First-principles data

crystal & space group & system & experimental value & theory & result \\
\hline
ZrTiZnIn & P4mm & - & - & PBEsol & lowest zone-center optical phonon frequency (negative if imaginary) 100.4 cm⁻¹; phonon contribution to the basal-plane electrical resistivity at 300 K 25.15 μΩ·cm; phonon contribution to the c-axis resistivity at 300 K 99.00 μΩ·cm; electron-phonon mass enhancement parameter λ 0.331; electronic mean free path at T = 300 K 4.641 nm \\
1T-platinum disulphide & - & at 1.5 GPa & PtS2 (P-3m1) at ambient pressure: band gap = 0.95 eV & QSGW & calculated band gap E$_g$ 0.8 eV \\